[DFT (PBEsol)] CrPSbTi in P3m1, No. 156, under an applied pressure of 2 GPa: density of states within about 0.2 eV of the Fermi energy = 0.728 states/eV per atom, average vF = 2.511 10⁵ m/s, spin polarization ratio near the Fermi energy = 34.20 %, highest spin moment of any atom = 2.191 μ_B
[DFT (PBEsol)] HfSe2TaTe2, 2D form, keeping the HfVSe2Te2 lattice: density of states within about 0.2 eV of the Fermi energy = 0.463 states/eV per atom
[r2SCAN meta-GGA] HfMo in Pm-3m, No. 221: density of states within about 0.2 eV of the Fermi energy = 1.750 states/eV per atom, average vF = 4.455 10⁵ m/s
[DFT (PBEsol)] BaTe3Ti in P63/mmc, No. 194, under biaxial strain of +1% in the (0001) plane: density of states within about 0.2 eV of the Fermi energy = 0.446 states/eV per atom
[r2SCAN meta-GGA] Ag2Li3F5 in I4/mmm, at 6 GPa (remark: doubtful): density of states within about 0.2 eV of the Fermi energy = 0.174 states/eV per atom
[DFT-LDA] Ti3Nb in Imm2, -3% biaxial strain in the (100) plane: density of states within about 0.2 eV of the Fermi energy = 1.282 states/eV per atom, average vF = 2.760 10⁵ m/s
[DFT (PBEsol)] N3Ta2 in P-3m1, No. 164, keeping the V2N3 lattice: density of states within about 0.2 eV of the Fermi energy = 0.237 states/eV per atom
[optB86b-vdW] IrNi2Si6 in Immm: density of states within about 0.2 eV of the Fermi energy = 0.166 states/eV per atom
[r2SCAN meta-GGA] Sb in Pm-3m, at 1 GPa (remark: doubtful): density of states within about 0.2 eV of the Fermi energy = 0.446 states/eV per atom
[DFT (PBE)] Co5FeMnPt in Pmmm, No. 47: density of states within about 0.2 eV of the Fermi energy = 1.195 states/eV per atom, spin polarization ratio near the Fermi energy = -43.00 %, highest spin moment of any atom = 3.061 μ_B
[DFT (PBE)] PtSi in P213, No. 198: density of states within about 0.2 eV of the Fermi energy = 0.259 states/eV per atom
[MS2] GaAlO3 in Pm-3m: density of states within about 0.2 eV of the Fermi energy = 0.395 states/eV per atom
[DFT (PBE)] C2MgTl2 in P-3m1, No. 164: density of states within about 0.2 eV of the Fermi energy = 0.377 states/eV per atom
[DFT (PBEsol)] Rb in Im-3m: density of states within about 0.2 eV of the Fermi energy = 0.892 states/eV per atom, average vF = 7.309 10⁵ m/s
[DFT (PBEsol)] InLa3Si in Pm-3m, No. 221: density of states within about 0.2 eV of the Fermi energy = 1.103 states/eV per atom, GH = 22.70 GPa, VRH-averaged elastic modulus E = 57.44 GPa, stiffness matrix element C11 = 99.75 GPa, stiffness matrix element C12 = 11.30 GPa, stiffness matrix element C44 = 14.02 GPa
[MS2] LuNi2Si2 in I4/mmm: density of states within about 0.2 eV of the Fermi energy = 0.613 states/eV per atom
[DFT (PBE)] Mo2Ru3 in P-3m1, No. 164: density of states within about 0.2 eV of the Fermi energy = 0.987 states/eV per atom
[WC] N5Nb2Ti2Zr in R3m, No. 160: density of states within about 0.2 eV of the Fermi energy = 0.443 states/eV per atom
[PW91] rock-salt NW: density of states within about 0.2 eV of the Fermi energy = 0.658 states/eV per atom, average vF = 8.126 10⁵ m/s
[DFT (PBEsol)] Ta2W in Fmmm, No. 69, under uniaxial strain of +0.75% in the [100] direction: density of states within about 0.2 eV of the Fermi energy = 0.912 states/eV per atom, average vF = 5.680 10⁵ m/s, ΔE vs. the undeformed cell = 0.657 meV per atom, applied uniaxial stress (σ > 0 for tension) = 1.671 GPa
[SCAN] CSnZr2 MAX phase in P63/mmc, No. 194, under biaxial strain of +0.75% in the (0001) plane: density of states within about 0.2 eV of the Fermi energy = 0.368 states/eV per atom
[DFT (PBE)] Co2Si in Fm-3m, No. 225: density of states within about 0.2 eV of the Fermi energy = 1.411 states/eV per atom, average vF = 2.986 10⁵ m/s, spin polarization ratio near the Fermi energy = -38.23 %, highest spin moment of any atom = 0.250 μ_B
[DFT (PBE)] Be2P2TaV in P-6m2, No. 187: density of states within about 0.2 eV of the Fermi energy = 0.758 states/eV per atom, spin polarization ratio near the Fermi energy = 29.70 %, highest spin moment of any atom = 1.084 μ_B
[DFT (PBEsol)] MoReS4 in P-6m2, No. 187: density of states within about 0.2 eV of the Fermi energy = 0.554 states/eV per atom
[PW91] rock-salt NSc, +2.25% [110]/[001] shear strain: density of states within about 0.2 eV of the Fermi energy = 0.022 states/eV per atom, ΔE vs. the undeformed cell = 3.077 meV per atom, tangential stress = 3.783 GPa
[DFT (PBEsol)] AlCeSn in I41md, No. 109, under biaxial strain of -2.4% in the (001) plane (remark: doubtful): density of states within about 0.2 eV of the Fermi energy = 2.422 states/eV per atom
[r2SCAN meta-GGA] CsCl-type AlCo, under uniaxial strain of +2% in the [111] direction: density of states within about 0.2 eV of the Fermi energy = 0.368 states/eV per atom, average vF = 3.179 10⁵ m/s, ΔE vs. the undeformed cell = 4.848 meV per atom, applied uniaxial stress (σ > 0 for tension) = 6.948 GPa
[RPBE] Ag3Cu2NiSn2 in Amm2, -1.5% biaxial strain in the (010) plane: density of states within about 0.2 eV of the Fermi energy = 0.405 states/eV per atom
[DFT-LDA] Al4BaHf in F-43m, No. 216, under biaxial strain of +2% in the (111) plane: density of states within about 0.2 eV of the Fermi energy = 0.729 states/eV per atom
[DFT (PBE)] Ba2LiO6Os in Fm-3m, No. 225, ε_biax = +1.5% in the (111) plane, all other strains zero: density of states within about 0.2 eV of the Fermi energy = 0.494 states/eV per atom, spin polarization ratio near the Fermi energy = 41.04 %, highest spin moment of any atom = 0.380 μ_B, ΔE vs. the undeformed cell = 3.318 meV per atom, ⟨σ∥⟩ (tension positive) = 2.835 GPa
[DFT (PBE)] Hf2MoSi4Ti in Pmmm, No. 47: density of states within about 0.2 eV of the Fermi energy = 0.627 states/eV per atom
[revTPSS] ordered MnS0.5Te0.5 in R3m, No. 160, +2.25% [0001]/[11-20] shear strain: density of states within about 0.2 eV of the Fermi energy = 0.361 states/eV per atom, average vF = 1.902 10⁵ m/s, spin polarization ratio near the Fermi energy = -45.47 %, highest spin moment of any atom = 4.369 μ_B